{"formula": "CrPt2Al", "sg": "P4/mmm", "xc": "r2SCAN meta-GGA", "elastic stiffness constant C13 [GPa]": 167.2, "elastic stiffness constant C33 [GPa]": 268.9, "elastic stiffness constant C44 [GPa]": 107.8, "largest atomic spin magnetic moment [μB]": 3.531, "Poisson's ratio νH in the Hill approximation": 0.312}
{"formula": "Y3AsS2", "sg": "P-3m1", "xc": "r2SCAN-L", "N(E) within ~0.2 eV of EF [states/eV per atom]": 0.384}